Computed values

Sr2CdUO6 (space group P2_1/c, No. 14), conduction electrons
functional: r²SCAN + spin-orbit coupling
remark: The undoped crystal's own electrons and holes change the coefficient by 10 μV/K or more up to 10¹⁸ per cm³ at 900 K, and the second set's often at heavier doping and lower temperature too. Those values hang on the gap, and on giving electrons and holes the same relaxation time. r2SCAN usually makes a gap too narrow. HSE06 gives these bands a gap of 3.47 eV; The electrons are so heavy that they may hop rather than move in bands, which the calculation assumes
thermopower at 900 K for a doping level of 1e+18 cm⁻³: -590 μV K⁻¹
thermopower at 900 K for a doping level of 1e+19 cm⁻³: -616 μV K⁻¹
thermopower at 900 K for a doping level of 1e+20 cm⁻³: -418 μV K⁻¹
thermopower at 900 K for a doping level of 1e+21 cm⁻³: -213 μV K⁻¹

CdI2-type VCl2 (space group P-3m1, No. 164), at T = 600 K
functional: r²SCAN+U+rVV10
a-axis lattice thermal conductivity of a single 100 nm grain: 6.7 W/m·K
κ_L along b in a single 100 nm grain: 6.7 W/m·K
κ_L ∥ c (within one 100 nm grain): 0.60 W/m·K

ordered Ga0.75Al0.25N (space group P-43m, No. 215), at T = 600 K
functional: DFT (r2SCAN)
phonon thermal conductivity (κ_ph): 51 W/m·K
k_L (no isotope scattering): 53 W/m·K
lattice thermal conductivity κ_L for 100 nm grains: 23 W/m·K
thermal diffusivity due to phonons: 15 mm²/s
volumetric heat capacity at constant volume: 3.32 MJ/(m³ K)
heat-capacity-weighted anharmonic phonon linewidth as a percentage of frequency: 0.85

Na2ZrSe3 (space group C2/m, No. 12), conduction electrons
functional: HSE06 + spin-orbit coupling
maximum power factor per unit relaxation time (PF/τ) at 300 K: 14 ×10¹⁰ W/(m K² s)
maximum power factor per unit relaxation time (PF/τ) at 600 K: 31 ×10¹⁰ W/(m K² s)
maximum power factor per unit relaxation time (PF/τ) at 900 K: 39 ×10¹⁰ W/(m K² s)

InGa2N3 (space group Cmc2_1, No. 36)
functional: DFT (r2SCAN)
remark: signs depend on the cell's orientation
ionic part of the EO coefficient r33: -1.36 pm/V
ionic part of the EO coefficient r13: 0.85 pm/V
ionic part of the EO coefficient r23: 0.85 pm/V
ionic part of the EO coefficient r51: 0.48 pm/V
ionic part of the EO coefficient r42: 0.48 pm/V

scheelite HfGeO4, at T = 600 K
functional: DFT (r2SCAN)
frequency at 50% cumulative lattice thermal conductivity: 76 1/cm
frequency at 90% cumulative lattice thermal conductivity: 319 1/cm

C4H14O6P2Sn (space group P2_1/c, No. 14), conduction electrons
functional: HSE06 + spin-orbit coupling
maximum power factor per unit relaxation time (PF/τ) at 300 K: 9.6 ×10¹⁰ W/(m K² s)
maximum power factor per unit relaxation time (PF/τ) at 600 K: 19 ×10¹⁰ W/(m K² s)
maximum power factor per unit relaxation time (PF/τ) at 900 K: 21 ×10¹⁰ W/(m K² s)

Pb7SnTe8 (space group Fm-3m)
functional: r²SCAN + spin-orbit coupling
remark: The undoped crystal's own electrons and holes change the coefficient by 10 μV/K or more up to 10¹⁹ per cm³ at 300 K, up to 10¹⁹ at 600 K and up to 10²⁰ at 900 K, and the second set's often at heavier doping and lower temperature too. Those values, of which some even have their sign reversed, hang on the overlap, and on giving electrons and holes the same relaxation time. r2SCAN can close a real gap. HSE06 gives these bands no gap
300 K thermoelectric power (TEP) without doping: -54 μV K⁻¹
600 K thermoelectric power (TEP) without doping: -47 μV K⁻¹
900 K thermoelectric power (TEP) without doping: -34 μV K⁻¹